Calculations on Ru/Ru(0001), single adatom with GGA-PBEsol (remark: the same calculation in r2SCAN+rVV10 missed its lab check on metal adatoms; functionals disagree on its spin) yield an E_ad, free-atom reference (negative for exothermic adsorption) of -6.246 eV. With RPBE, we obtain for a ruthenium adatom on tungsten (110) (remark: the same calculation in r2SCAN+rVV10 missed its lab check on metal adatoms) an E_ad, free-atom reference (negative for exothermic adsorption) of -6.224 eV. Calculations on a single Mo adatom on Ta(110) with 0.25 ML Ga substituted into the top layer with r²SCAN+rVV10 (remark: this method missed its lab check on metal adatoms; the added element's arrangement is assumed) yield an E_ad, free-atom reference (negative for exothermic adsorption) of -4.925 eV. With RPBE, we obtain for a single Nb adatom on Co(0001) (remark: the same calculation in r2SCAN+rVV10 missed its lab check on metal adatoms) an E_ad, free-atom reference (negative for exothermic adsorption) of -5.243 eV. With RPBE, we obtain for a single Cu adatom on Cu(100) under 3% biaxial compressive strain (remark: the same calculation in r2SCAN+rVV10 missed its lab check on metal adatoms) an E_ad, free-atom reference (negative for exothermic adsorption) of -2.495 eV. With GGA-PBEsol, we obtain for an isolated Ir adatom on Ir(111) with 0.25 ML of Ni substituted into the surface layer (remark: the same calculation in r2SCAN+rVV10 missed its lab check on metal adatoms; the added element's arrangement is assumed) an E_ad, free-atom reference (negative for exothermic adsorption) of -6.607 eV. Calculations on an isolated Y adatom on single-layer MoS2 with rev-vdW-DF2 (remark: the same calculation in r2SCAN+rVV10 missed its lab check on metal adatoms) yield an E_ad, free-atom reference (negative for exothermic adsorption) of -2.476 eV. With GGA-PBEsol, we obtain for a single Mg adatom on Si(111), with one CH3 on each top Si atom (remark: the same calculation in r2SCAN+rVV10 missed its lab check on metal adatoms) an E_ad, free-atom reference (negative for exothermic adsorption) of -0.052 eV. With RPBE, we obtain for an iridium adatom on rhodium (110) (remark: the same calculation in r2SCAN+rVV10 missed its lab check on metal adatoms; functionals disagree on its spin) an E_ad, free-atom reference (negative for exothermic adsorption) of -5.522 eV. Calculations on Mo/Mo(100), single adatom with RPBE (remark: the same calculation in r2SCAN+rVV10 missed its lab check on metal adatoms; probably depends on the cell's size) yield an E_ad, free-atom reference (negative for exothermic adsorption) of -5.500 eV. With HSE06+D3(BJ)//r²SCAN+rVV10, we obtain for a single Ir adatom on clean α-Al2O3(0001) (remark: the same calculation in r2SCAN+rVV10 missed its lab check on metal adatoms) an E_ad, free-atom reference (negative for exothermic adsorption) of -2.039 eV. Calculations on a single Ru adatom on TiN(111), with a full layer of NH in the places of the next N with r²SCAN+rVV10 (remark: this method missed its lab check on metal adatoms; the adatom is metastable, as it's lower once it enters or rearranges the surface; it has partly or wholly broken a bond of the surface; an idealized termination) yield an E_ad, free-atom reference (negative for exothermic adsorption) of -3.678 eV.